With DD-RSH-CAM with spin-orbit coupling, we obtain for Al₂Se₃ (space group Cc) a calculated VBM–CBM gap of 3.48 eV. Experimentally, Al2Se3 (Cc) has a band gap of 3.1 eV (α, monoclinic).

Calculations on a (001)-oriented surface of Cu₇Ge (space group Pmmn) with r2SCAN yield a γ_surf of 0.92 J/m2.